Computed values

| Compound | Space group | System | Method | Remark | Result |
|---|---|---|---|---|---|
| amorphous multicomponent oxide with In, Ga and Zn cations in a mole ratio of 5:1:6 | - | Zn atom (neighbours O at 1.99, 2.01 and 2.12 Å; H at 1.87 Å; nearest metal Zn at 2.64 Å; 1.87 Å from the defect) at an O vacancy with one H 2.1 Å away (charge -1; as H on metal; the missing O was bonded to 2 In and 2 Zn; the metals nearest to the vacant site are In at 1.4 Å, Zn at 2.2 Å, Zn at 2.6 Å, Zn at 2.7 Å and In at 2.7 Å) | r2SCAN | such values missed their lab check; a learned potential made the glass; the structure isn't a minimum in HSE06; it may ionize in a larger cell; metals trap two of the electrons, and in HSE06 such forms are almost never as stable as charge +1 | ⁶⁷Zn quadrupole coupling C_Q (eQV_zz/h) -18.0 MHz; η_Q 0.36 |
| wurtzite ZnO alloyed with Li and Al at 8.33% and 8.33% of the cation sites, respectively | - | zero external stress, single Zn40Li4Al4O48 SQS cell, concerted ferroelectric switching via layered hexagonal geometry | r2SCAN+rVV10 | not checked against measurements | ferroelectric switching energy barrier 68.1 meV per formula unit; energy difference between the reversed and initial states at fixed dopant positions -0.3 meV per formula unit; spontaneous polarisation along c, taken as half the switched charge 85.2 μC/cm² |
| anatase TiO2 | I41/amd, tetragonal | N incorporated on the O sublattice neighboring Mg incorporated on the Ti sublattice, charge 0, spin 1/2, about Cs symmetry, nucleus: Ti with 5 O at 1.77 to 2.06 Å and 1 N at 2.02 Å, 2.02 Å from the atom with the most spin | HSE06 | - | ⁴⁷Ti hyperfine matrix eigenvalue with the smallest absolute value 3.02 MHz; intermediate-magnitude principal value of the ⁴⁷Ti hyperfine tensor 3.07 MHz; largest-magnitude principal value of the ⁴⁷Ti hyperfine tensor 4.20 MHz; core spin-polarisation contribution to the ⁴⁷Ti Fermi contact term -0.09 MHz |
| gaseous Al(N(CH3)2)2(Me-amd) | - | 10 Pa in 100 Pa of N2, Me-amd: N,N'-dimethylacetamidinate | unimolecular rate theory on ωB97M(2)//PBE0-D3(BJ) | the same calculation in ωB97M-V missed its lab check on main-group rates | lg(k/s⁻¹) at 400 °C, total for one-step unimolecular decomposition -1.8 |
| clean GaN(10-10) | - | surface Ga atom (bonded to 3 N, and to Cl of the adsorbate; 0.1 Å below the adsorbate-free surface's top heavy atom; one of 2 alike) beside intact adsorbed TiCl4, θ = 1.01 nm⁻² | HSE06 ΔSCF on r2SCAN+rVV10 geometries | its lab check passed, but had no case like this; partly dissociated, with a bond stretched by over 18% | Ga 2p3/2 CLS relative to the substrate component 1.05 eV |
| gaseous InCl2(NMe2) | - | name: dichloro(dimethylamido)indium | binary-encounter-Bethe (BEB) theory on Hartree-Fock orbitals with an ωB97M-V threshold | this method missed its lab check | maximum total ionisation cross section by electron impact 17.2 Å² |
| hydroxylated wurtzite ZnO(10-10) with 3.0 on-top OH, 3.0 μ-OH and 3.0 H2O per square nanometre | - | surface O atom (bonded to H and 3 Zn; donating an H bond to O; 1.8 Å below the adsorbate-free surface's top heavy atom) beside reacted acetylacetone (enol) (split into C5H7O2 (on Zn) and H (on O)), θ = 0.75 nm⁻² | r2SCAN on r2SCAN+rVV10 geometries | other products may be lower | ground-state partial charge on O from Bader analysis -1.31 e; O Bader charge (core-hole state, incl. hole charge) -0.86 e |
| monoclinic HfO2 | P21/c | interstitial W, net spin 1 μB at charge +3 and 0 μB at charge +2 | r2SCAN | the host also self-traps holes; such values missed their lab check | 0 K emission peak width (FWHM) for capture of a VBM hole by the +2 charge state 0.46 eV |
| gas-phase TS for protolytic formation of SnI2 from SnClI and HI with release of HCl | - | on the singlet potential energy surface | ωB97X-D3(BJ) | - | absolute value of the imaginary frequency 391 cm^-1; Hirshfeld group charge Q of the atoms originating from the first reactant -0.06 e |
| (101)-oriented alpha-cristobalite SiO2 with 4.9 Q3 Si-OH surface sites per nm² | - | band of the O-H stretch of OH bonded to B and Hf (mixed with the O-H stretch of weakly hydrogen-bonded OH bonded to Si; one mode per cell) at the reacting site after the step B-O-H* + HfCl4 → B-O-HfCl3* + HCl (earlier: BCl3 binds at O-H and loses Cl as HCl, then H2O replaces the grafted group's Cl with OH, releasing HCl (twice)), simulation cell of 1.6 nm² | PBEsol | not checked against measurements; the product may have lower forms | per-cell infrared absorption intensity for light polarized normal to the surface 13 km/mol |
| amorphous GaZnO_x (Ga/Zn = 1/5) | - | O atom (bonded to 4 Zn at 1.87 to 2.27 Å), melt-quench model no. 6, without defects | LAK on r2SCAN geometries | such values missed their lab check; a learned potential made the glass | ¹⁷O NMR quadrupolar coupling parameter C_Q -2.93 MHz |
| amorphous multicomponent oxide with In, Ga and Zn cations in a mole ratio of 2:1:3 | - | O atom (bonded to 2 In and 2 Zn; 2.38 Å from the defect) at an O vacancy holding two H (charge 0; as two H on metals; the missing O was bonded to 4 In; nearest metals In at 2.2 Å, In at 2.3 Å, In at 2.4 Å, In at 2.8 Å and Zn at 3.0 Å) | HSE06 on r2SCAN geometries | such values missed their lab check; a learned potential made the glass | ¹⁷O NMR quadrupolar coupling parameter C_Q 2.66 MHz |
| Ge(111):H (1 H per top Ge) | - | etch step (*Ge)GeH(OH)2 + H2O(g) → *GeH + GeH(OH)3(g) (H2O breaking the last Ge-Ge back bond), in-plane cell area of 1.25 nm² | r2SCAN+rVV10 | - | length of the newly formed Ge–H bond in the product 1.54 Å |
| SiO2/4H-SiC(1-100) stack | - | O atom (bonded to 1 C at 1.56 Å and 2 Si at 1.71 to 1.76 Å; 1.8 Å from the defect's centre; 0.8 Å into the amorphous SiO2 from the interface) at a Si dangling bond (backed by three C) (charge +1; 0.6 Å into the 4H-SiC from the interface) in a stack | HSE06 | one small model of the interface | oxygen partial atomic charge (IAO scheme, ground state) -0.60 e |
| bare monoclinic ZrO2(-111) | - | C atom (bonded to 2 F and C, and to O of the surface) of intact adsorbed hexafluorobutadiene, coverage 0.75 per nm² | PBEsol ΔSCF on r2SCAN+rVV10 geometries | its lab check passed, but had no case like this; at best metastable, as a reacted form is lower | binding energy E_b of the carbon 1s level with respect to the vacuum level of the surface without adsorbates (calibrated to one measured line) 295.68 eV |
| β-Si3N4(0001) surface with 6.0 NH2/nm² and 6.0 NH/nm² | - | reaction N-SiH(NH2)2* + NH3 → N-Si(NH2)3* + H2 (co-reactant's ligand exchange; following N-H* + SiH2Cl2 → N-SiH2Cl* + HCl and then N-SiH2Cl* + NH3 → N-SiH2(NH2)* + HCl and then N-SiH2(NH2)* + NH3 → N-SiH(NH2)2* + H2; the grafted Si is bonded to one NH of the surface), simulation cell of area 1.50 nm² | HSE06-D3(BJ)//r2SCAN+rVV10 | r2SCAN+rVV10 missed its lab check on barriers; a higher saddle may lie on the way | activation energy E_a measured from the adsorbed state 1.66 eV; energy of the activated complex with the isolated reactants taken as zero 1.29 eV; activation barrier for the reverse reaction, starting from the adsorbed products 1.79 eV |